r²SCAN on HSE06 geometries predicts that a gallium–zirconium defect pair (Ga<sub>Al</sub>–Zr<sub>Al</sub>) in wurtzite aluminum nitride (P6<sub>3</sub>mc, No. 186) (charge 0, spin 1/2, about Cs symmetry, nucleus: Al with 4 N at 1.85 to 1.90 Å, 3.21 Å from the atom with the most spin, mean of 2 alike) (remark: the isotropic part lacks core polarization) has an isotropic ²⁷Al hyperfine coupling a of 21.8 MHz and an axial ²⁷Al hyperfine coupling b (A∥ = a + 2b) of 1.45 MHz.
r²SCAN on HSE06 geometries predicts that a nitrogen–silicon defect pair (N<sub>O</sub>–Si<sub>Al</sub>) in theta-aluminum oxide (C2/m, No. 12) (charge +1, spin 1/2, on the Al site with 4 O at a mean 1.77 Å and the O site with 3 Al at a mean 1.79 Å, about C1 symmetry, nucleus: Al with 5 O at 1.87 to 2.00 Å and 1 N at 1.97 Å, 1.97 Å from the atom with the most spin) (remark: the isotropic part lacks core polarization) has an isotropic ²⁷Al hyperfine coupling a of -23.5 MHz and an axial ²⁷Al hyperfine coupling b (A∥ = a + 2b) of 0.52 MHz.